First-principles data

La2AsTe (P4/mmm, no. 123) / r2SCAN meta-GGA / theoretical density 6.239 g/cm^3 / average nearest-neighbor distance ⟨d_NN⟩ 3.171 Å / lattice parameter along the a axis 4.490 Å / length of lattice vector c 6.342 Å / average Te-site bond length (6 nearest neighbors) 3.173 Å
TbCo2B2 (I4/mmm, no. 139) / PBEsol+SOC (remark: not the ground state) / magnetic moment per atom 1.2 μB per atom
InAl4N3As2 (R3m, no. 160), on the lattice of InGa4N3As2 / vdW-DF2 / calculated E_gap 0.0 eV
In3SbSe2 (Immm, no. 71), at 0.5 GPa / AM05 / DOS within ~0.2 eV of E_F 0.298 states/eV per atom
CrMn2Ga (Fm-3m, no. 225) / r2SCAN-L (remark: doubtful) / magnetic moment per atom 1.0 μB per atom
NbV2C (Cmcm) / r2SCAN+SOC / mean atomic volume 12 A^3/atom
TiW2N3 (P6_3mc, no. 186) / r2SCAN meta-GGA / theoretical density 10.71 g/cm^3 / average nearest-neighbor distance ⟨d_NN⟩ 1.940 Å / lattice parameter along the a axis 3.031 Å / length of lattice vector c 17.84 Å / average W-site bond length (4 nearest neighbors) 2.058 Å
CrPt (P4/mmm, no. 123) / DFT (PBEsol) (remark: not the ground state) / mean atomic volume 13 A^3/atom
Zr4GeC2As (P-6m2, no. 187) / r2SCAN meta-GGA / room-temperature resistivity 36 μΩ·cm
HfZrS2Te2 (P-3m1), +1% biaxial strain in the (0001) plane / HSE06 hybrid DFT / calculated E_gap 0.0 eV
HfSnTiSe6 (Cm, no. 8) / r2SCAN+D3(BJ) / theoretical density 5.993 g/cm^3 / average nearest-neighbor distance ⟨d_NN⟩ 2.605 Å / lattice parameter along the a axis 16.61 Å / b-axis length 3.714 Å / length of lattice vector c 7.609 Å / β (conventional cell) 104.8 degrees
ScPdNiGa (F-43m, no. 216) / DFT (PBEsol) (remark: without LO-TO splitting) / highest Γ-point phonon frequency 255 cm^-1